Formula  Case  Theory  Remark  Distance from the As atom to its nearest neighbour, Zr (charge -5) [Å]
polar orthorhombic ZrO₂  As at an interstitial site  hybrid DFT (HSE06)  the guest may have taken a host atom's site; this charge state isn't settled  2.48